Computed values

When the etch step (*Ge)2GeF2 + F2(g) → (*Ge)GeF3 + *GeF (F2 breaking the Ge-Ge back bond; once the site has reacted with 1 HF) on H/Ge(100)-(2×1) with H-Ge-Ge-H dimers (1.28 nm² surface cell) is calculated with r2SCAN+rVV10, the length of the new Ge-F bond in the product (shorter of two) is 1.76 Å and the length of the new Ge-F bond in the product (longer of two) is 1.86 Å.